With DFT-r2SCAN, we obtain for a two-dimensional (2D) nanosheet of As₄S₃Te₃ (both in-plane lattice constants changed by +1.5%) (remark: doubtful) an E_vac − E_VBM of 6.16 eV.

Calculations on a two-dimensional (2D) nanosheet of CdO₆Pb₅ (fixed CdSn₅O₆ cell) with DFT-r2SCAN (remark: doubtful) yield an E_vac − E_VBM of 4.73 eV.

With DFT-r2SCAN, we obtain for a two-dimensional (2D) nanosheet of MoS₃TeW (remark: doubtful) an E_vac − E_VBM of 6.03 eV.

With DFT-HSE06, we obtain for a sheet of ZrSnSSe3 (+2% uniaxial strain in its plane, at right angles to a shortest lattice vector) (remark: doubtful) an E_vac − E_VBM of 6.49 eV.

With DFT-HSE06, we obtain for a two-dimensional (2D) nanosheet of Mo₂S₆W an E_vac − E_VBM of 6.29 eV.

Calculations on a sheet of As2Sb2STe5 with DFT (LDA) yield an E_vac − E_VBM of 4.71 eV.

With DFT-PBEsol, we obtain for a two-dimensional (2D) nanosheet of cadmium bromide (CdBr₂) (uniaxial ΔL/L0 = +1% along the in-plane direction orthogonal to a shortest lattice vector) an E_vac − E_VBM of 7.17 eV.

With revTPSS, we obtain for a sheet of WMoS3Se (-2% uniaxial strain in its plane, at right angles to a shortest lattice vector) (remark: doubtful) an E_vac − E_VBM of 5.86 eV.